DFT results

LiPS (P21/m)
functional: optB88-vdW
remark: without LO-TO splitting
highest optical phonon frequency at Γ: 497 cm⁻¹

sulfuryl chloride (Fdd2, No. 43)
functional: r²SCAN+D3(BJ)
remark: without LO-TO splitting
highest optical phonon frequency at Γ: 1425 cm⁻¹

cubic CdO2 (Pa-3), -1.2% biaxial strain in the (110) plane
functional: r²SCAN
remark: without LO-TO splitting
highest optical phonon frequency at Γ: 879 cm⁻¹

MnP-type PdSi (Pnma), -2.4% biaxial strain in the (100) plane
functional: PBEsol
remark: without LO-TO splitting
highest optical phonon frequency at Γ: 392 cm⁻¹

LiIrSe2 (R-3m), +3% biaxial strain in the (11-20) plane, other dimensions held
functional: r²SCAN
remark: without LO-TO splitting
highest optical phonon frequency at Γ: 204 cm⁻¹

NiTa7 (P4/mmm, No. 123)
functional: PBEsol
remark: without LO-TO splitting
highest optical phonon frequency at Γ: 195 cm⁻¹

titanium orthosilicate (Cmmm, No. 65)
functional: PET-OMAD-S (machine-learned potential)
remark: without LO-TO splitting
highest optical phonon frequency at Γ: 840 cm⁻¹

Ti2MoAl5 (Pmmm, No. 47)
functional: PBEsol
remark: without LO-TO splitting
highest optical phonon frequency at Γ: 369 cm⁻¹

K2ThSnS4 (P2/m, No. 10)
functional: PET-MAD-S 1.6 (machine-learned potential)
remark: without LO-TO splitting
highest optical phonon frequency at Γ: 297 cm⁻¹

GaAlBi2 (R3m, No. 160)
functional: r²SCAN
remark: without LO-TO splitting
highest optical phonon frequency at Γ: 289 cm⁻¹

HfPdGeSi (Pmn2_1, No. 31), fixed TiPdGeSi cell
functional: PET-MAD-S 1.6 (machine-learned potential)
remark: without LO-TO splitting
highest optical phonon frequency at Γ: 386 cm⁻¹

ScPtCuZn (F-43m, No. 216)
functional: MACE-MPA-0 (machine-learned potential)
remark: without LO-TO splitting
highest optical phonon frequency at Γ: 220 cm⁻¹

Mg4ZnCdS6 (C2/m, No. 12)
functional: r²SCAN
remark: without LO-TO splitting
highest optical phonon frequency at Γ: 379 cm⁻¹

La2PdTe (R-3m, No. 166)
functional: HSE03
remark: without LO-TO splitting
highest optical phonon frequency at Γ: 129 cm⁻¹

CdZn3Se3Te (Pmm2)
functional: PET-OMAD-S (machine-learned potential)
remark: without LO-TO splitting
highest optical phonon frequency at Γ: 218 cm⁻¹

Co2IrSi3 (P4/mmm, No. 123), fixed Ru2IrSi3 cell
functional: PBEsol
remark: without LO-TO splitting
highest optical phonon frequency at Γ: 350 cm⁻¹